With GGA-PBEsol, we obtain for hexagonal Nb2CuZn3 [P63/mmc, No. 194] a bulk modulus of 165 GPa.
With MACE-MPA-0 (machine-learned potential), we obtain for Ru2Rh2Co5Pt [C2/m] a bulk modulus of 235 GPa.
With MACE-MPA-0 (machine-learned potential), we obtain for rhombohedral Ni3Au2In2 [R-3m, No. 166] a bulk modulus of 113 GPa.
With GFN1-xTB (tight binding), we obtain for tetragonal GeC3 [P-4m2, No. 115] a bulk modulus of 291 GPa.
With PET-OMAD-S+D3(BJ) (machine-learned potential), we obtain for tetragonal In4SiCS2 [I-42m, No. 121] a bulk modulus of 68 GPa.
With GGA-PBEsol, we obtain for orthorhombic YPdAs [Pnma, No. 62] a bulk modulus of 122 GPa.
With PET-OMAD-S (machine-learned potential), we obtain for tetragonal LaScZn2 [P4/mmm, No. 123] a bulk modulus of 61 GPa.
With MACE-MPA-0 (machine-learned potential), we obtain for trigonal Ta3Nb4N7 [P3m1, No. 156] a bulk modulus of 404 GPa.
With SevenNet-l3i5 (machine-learned potential), we obtain for rhombohedral Ba3Be3AsP2H3 [R3, No. 146] a bulk modulus of 64 GPa.
With MACE-MPA-0 (machine-learned potential), we obtain for trigonal Sr3TiAl2O9 [P-3m1, No. 164] a bulk modulus of 157 GPa.
With GGA-PBEsol, we obtain for tetragonal Pd5Au2Te [I4/mmm, No. 139] a bulk modulus of 178 GPa.
Calculations on tetragonal Cu4MnTe4 [I-42m, No. 121] with PET-OMat-S (machine-learned potential) yield a bulk modulus of 51 GPa.